Computed values

We ran DFT (LDA) on tetragonal strontium aluminum niobate (P4/mmm) (+1.6% biaxial strain in the (001) plane) and found that its strain-induced change in total energy is 7.297 meV per atom and its average of the two in-plane principal stresses (tension taken as positive) is 6.256 GPa.